{"compound": "NiSi₂ (nickel disilicide)", "space_group": "Fm3̄m, cubic", "system": "B randomly substituted for Si, Si-site fraction 18%, overall site fraction 12.1/100, no phonons, direction-averaged", "method": "LDA + Kubo-Greenwood on PBEsol geometries", "remark": "not checked against measurements; over 15% unsure, as the sampled cells differ", "ρ_0 [μΩ cm]": 39.9, "residual resistivity per unit defect concentration [μΩ cm per % of sites]": 3.3}